NiAgCu₂ (P4/mmm), Fe_Ni defect, 1 in every 8 substituted by DFT (PBEsol) → density of states within about 0.4 eV of the Fermi level 0.656 states/eV per atom, spin polarisation near the Fermi level -20.82 %, net spin moment of the cell 3.785 μB, largest spin moment on one atom 2.876 μB
hexagonal tungsten carbide (P6̄m2), Se_C defect, 1 in every 18 substituted by hybrid DFT (HSE06) (remark: doubtful: it includes the strain energy of another functional's geometry) → substitution energy 3.5 eV